Compound, Space group, Case, Method, Remark, Result
rhombohedral LaAlO3, R-3c, "N on O's site, in its lowest form at each charge", r²SCAN, "rough, as the host's stress is far from linear; the supercell may bias an open shell's anisotropy; not checked against measurements", lowest principal elastic dipole moment at charge 0 (positive sign: defect expands the lattice) -0.4 eV; median of the three elastic dipole tensor eigenvalues for the defect with charge 0 (positive when the crystal tends to expand) 3.7 eV; maximum eigenvalue of the elastic dipole tensor P_ij for q = 0 (positive = expansive) 5.6 eV
gaseous ZnMe(OiPr)⁺, -, "doublet, cation of: isopropoxo(methyl)zinc", ωB97X-D3(BJ), -, net atomic charge of zinc in the Hirshfeld scheme 0.66 e; Hirshfeld fragment charge of the CH3 ligand -0.06 e; isopropoxide ligand charge (Hirshfeld) 0.41 e; Hirshfeld spin population on the Zn atom 0.03; Hirshfeld spin population on CH₃ 0.00; isopropoxide Hirshfeld spin population 0.98